At the DD-RSH-CAM level, Al3PAsSb (Cm) shows a computed smallest direct gap of 1.490 eV.
At the HSE level, KInO2 (P63/mmc) shows a computed smallest direct gap of 3.814 eV, a shear modulus (Hill average) of 51.59 GPa, a Young's modulus (Hill average) of 131.9 GPa, an elastic constant C11 of 198.6 GPa, an elastic constant C12 of 78.13 GPa and an elastic constant C13 of 43.23 GPa.
According to MS-B86bl, ordered RbSbS0.5TeSe0.5 (P1) has a computed smallest direct gap of 1.637 eV.
According to TASK, KLiZnS2 (I-4m2) has a computed smallest direct gap of 4.426 eV.
According to HSE12, ZnMoN2 (P63/mmc) (biaxial ε_∥ = -0.5%, (0001) plane) has a computed smallest direct gap of 2.662 eV.
At the DSH level, Rb3InH6 (Fm-3m) (fixed Rb3RhH6 cell) shows a computed smallest direct gap of 5.408 eV.
At the DD-RSH-CAM level, RbLiBr2 (Immm) (at 6 GPa) shows a computed smallest direct gap of 7.354 eV.
At the GW (G0W0 from r2SCAN) level, SrIn2Se4 (I422) shows a computed smallest direct gap of 3.098 eV.
According to GGA-PBEsol, 3R-YCuO2 (biaxial ε_∥ = +2.4%, (0001) plane) has a computed smallest direct gap of 2.579 eV.
According to r2SCAN+rVV10, ZrGe2S2Se4 (C2) (remark: doubtful: it relaxed to a cell whose proportions differ from the given one's by over 8%) has a computed smallest direct gap of 0.398 eV.
According to HSE, Rb2PtC2 (P-3m1) (fixed Cs2PtC2 cell) has a computed smallest direct gap of 1.666 eV.
At the DFT-LDA level, NaClF2 (P63/mmc) shows a computed smallest direct gap of 1.814 eV.